Computed values

formula, space group, system, functional, surface formation energy of the most stable termination of the (110) facet at the upper limit of the hydrogen chemical potential [J/m2], work function of the energetically preferred (110) termination in the hydrogen-rich limit [eV]
Ta₄H₃, I4̄3d, "face: (1 1 0), rich: H", DFT (r2SCAN), 1.38, 4.07